First-principles data

We ran RPA@r²SCAN on fluorite-type CrO2 (Fm-3m) and found that its E_f is -1.80 eV per atom. In experiments on CrO2 (P42/mnm), the formation enthalpy is -598 kJ/mol (298 K).

When Ge3C (P63mc) is calculated with r2SCAN meta-GGA, the E_f is 0.57 eV per atom.

We ran PET-OMat-S (machine-learned potential) on rhombohedral ordered Sn0.2Ge0.8 (R3m) and found that its E_f is 0.04 eV per atom.

We ran HSE06 hybrid DFT on tetragonal TaBiS4 (I41/a) and found that its E_f is -0.53 eV per atom.

We ran PET-MAD-S 1.6+D3(BJ) (machine-learned potential) on NaZnCl3 (Cmc21) and found that its E_f is -1.72 eV per atom.

When SrPdCu4 (P-6m2) is calculated with MS-PBEl (remark: doubtful: it includes the strain energy of another functional's geometry), the E_f is -0.17 eV per atom.

We ran HSE06 hybrid DFT on monoclinic ordered Cs2SiAs0.5P1.5 (Cm) and found that its E_f is -0.55 eV per atom.

We ran r2SCAN meta-GGA on GaAlSe3 (R3c) and found that its E_f is -0.70 eV per atom.